PW6B95-D3(BJ)//ωB97X-D3(BJ) predicts that the reactant complex (RC) for the abstraction In(CH3)3(g) + F(g) → In(CH2)(CH3)2(g) + HF(g) (multiplicity: doublet) (remark: not checked against measurements) has an enthalpy at 298 K relative to the separated reactants of -265.3 kJ/mol. DD-r²SCAN gives the As_Ga defect in 3C-GaP (net magnetization 0 μB (q = 0), 1 μB (q = -1)) (remark: the carrier changes its orbital on the way; such barriers missed their lab check, and real ones can be far lower) a classical capture barrier from the configuration-coordinate curves (electron capture at charge 0) of 0.04 eV. LC-ωPBE-D3(BJ)/SMD//B3LYP-D4 predicts that Si–H oxidation in Si(SiH3)3–H (Si model cluster) by HO2⁻(aq) (microsolvated with 1 extra H2O, 1 mol·L⁻¹ etchant, oxidation in several steps) (remark: this method missed its lab check; in ωB97M-V/SMD it lies below a neighboring minimum, so is no barrier from that side; with so few waters the separated reactants lie too high, so the etchant seems too reactive) has a Gibbs energy of the first transition state relative to the separated reactants (Si-O forms, 25 °C) of 35.3 kJ/mol. HSE predicts that an O vacancy with added 2 F near the interface of amorphous Al2O3 on amorphous InGaZn4O7 (0.2 Å into the amorphous Al2O3 from interface 1) (remark: one site in one model; a nearby site is lower; a lower state of another sort isn't counted; a lower structure may be missing; not checked against measurements) has a binding energy (positive if bound) relative to 2 separate atoms of interstitial F 7.0 Å into the amorphous InGaZn4O7 (Fermi level at the VBM of amorphous InGaZn4O7) of 2.29 eV and a binding energy (positive if bound) relative to 2 separate atoms of interstitial F 7.0 Å into the amorphous InGaZn4O7 (Fermi level at mid-gap of amorphous InGaZn4O7) of 0.93 eV. HSE predicts that the Re_Al defect in normal spinel MgAl2O4 (remark: spin-orbit coupling matters here, and is left out; less sure for a partly filled d or f shell; the host's gap may be too narrow) has a transition level above valence band (0/-1) of 5.81 eV and a transition level below conduction band (0/-1) of 1.37 eV. r²SCAN+rVV10 predicts that one HF on free-standing 1L h-BN with a ring hexavacancy (6 edge atoms, one H each) (at the TS for diffusion through the layer) has a widening of the opening (mean in-plane move of the nearest H atoms away from the guest) of 0.29 Å and a widening of the opening (mean in-plane move of the nearest B atoms away from the guest) of 0.11 Å. LAK on r²SCAN geometries predicts that a Ga atom (neighbours O at 1.88, 1.88, 1.92 and 2.03 Å; H at 1.69 Å; nearest metal Ga at 3.01 Å; 1.69 Å from the defect) at an O vacancy holding one H (charge -1; as H on metal; the missing O was bonded to 1 In, 1 Ga and 1 Zn; nearest metals Ga at 1.7 Å, Zn at 1.7 Å, In at 2.4 Å, Ga at 2.6 Å and In at 2.9 Å) in am-InGaZnO4 (remark: such values missed their lab check; a learned potential made the glass; it may ionize in a larger cell; metals trap two of the electrons, and in HSE06 such forms are almost never as stable as charge +1) has a quadrupole coupling C_Q of ⁷¹Ga of -11.3 MHz and a field-gradient asymmetry η of 0.86. r²SCAN gives rutile GeO2 (P42/mnm) with F/(F+O) = 3.12% (2.2×10²¹ cm⁻³) (periodic charge-neutral doping, pristine r2SCAN lattice constants) (remark: not checked against measurements) a mean linear lattice strain if the cell were freed of 0.644 %, a lattice strain along c if the cell were freed of 0.750 %, a lattice strain perpendicular to c if the cell were freed of 0.592 %, a linear lattice strain per dopant density of 2.88 Å³ and a calculated change in the band gap from the dopants' lattice strain alone of -0.273 eV. GGA-PBEsol gives zinc blende ZnO with Hf on 2.08% of the cation sites and compensating vacancies on 2.08% of the cation sites (stress-free, one quasi-random Zn46HfO48 cell) (remark: not checked against measurements) a lattice constant a of 4.558 Å. r²SCAN on HSE06 geometries predicts that Ti on Hf's site next to interstitial H in HfO2 (Pca21) (charge +2, spin 1/2, about C1 symmetry) (remark: the electron may be partly the host's own) has a net spin on all the H atoms of 0.00 electrons, a net spin on all the Hf atoms of -0.02 electrons, a net spin on all the O atoms of 1.06 electrons and a net spin on all the Ti atoms of -0.04 electrons. TASK gives an interface-adjacent O vacancy for o-HfO2(100) on a-Al2O3 (d = 3.9 Å from interface 2 into a-Al2O3, local coordination 3 × Al) (remark: one site in one model; a nearby site is lower; a lower state of another sort isn't counted; includes a wider rearrangement of the stack; not converged with the cell's size; a lower structure may be missing; the same calculation in HSE06 missed its lab check) a transition level above valence band of orthorhombic HfO2 (+2/0) of 3.73 eV. LAK on r²SCAN geometries predicts that an In atom (bonded to 5 O; 3.78 Å from the defect) at interstitial H (charge -1; as H on metal; nearest metals Ga at 1.6 Å, In at 2.0 Å, In at 3.1 Å, In at 3.3 Å and In at 3.4 Å) in a-In–Ga–Zn–O with cation ratio In:Ga:Zn = 4:1:1 (remark: such values missed their lab check, which had only other elements; a learned potential made the glass; usually not the lowest form at this charge; includes a lasting rearrangement of the glass) has a quadrupole coupling C_Q of ¹¹⁵In of -171 MHz. LC-ωPBE-D3(BJ)/SMD//B3LYP-D4 predicts that the aqueous-phase scission of the Si–Si bond in SiH3-SiH3 (a molecular model of silicon) by HF (1 M etchant, 6 more waters treated explicitly, associative channel, distinct from the lowest-lying path found) (remark: this method missed its lab check; rough, as a constrained structure stands in for a saddle) has a Gibbs energy barrier at 25 °C (largest rise from the reactants or any minimum reached first) of 130.9 kJ/mol. B3LYP-D4/C-PCM gives the third transition state in the aqueous cleavage of the Ge-Ge bond of GeH(GeH3)(OH)-GeH3 (a cluster model of germanium) by water (helped by NH3) (3 further explicit waters, etchant at 1 mol/L, associative path; at this point: H transfer) a Ge-Ge distance (bond to the leaving group) of 4.192 Å and a magnitude of the imaginary frequency of 1398 cm-1. ωB97M-V//ωB97X-D3(BJ) predicts that the gas-phase dissociative electron attachment e⁻ + SeCl(OtBu) → SeCl⁻ + OtBu (remark: not checked against measurements) has a thermochemical threshold energy at 0 K of -0.03 eV. LAK on r²SCAN geometries gives an O atom (bonded to 1 In, 1 Ga and 1 Zn; 2.03 Å from the defect) at interstitial H (charge -1; as a hydroxyl; nearest metals Zn at 2.2 Å, Ga at 2.2 Å, In at 2.7 Å, Zn at 2.8 Å and Ga at 3.1 Å) in amorphous In-Ga-Zn oxide (In:Ga:Zn = 1:2:1) (remark: such values missed their lab check; a learned potential made the glass; metals trap two of the electrons, and in HSE06 such forms are almost never as stable as charge +1) a quadrupole coupling C_Q of ¹⁷O of 4.04 MHz.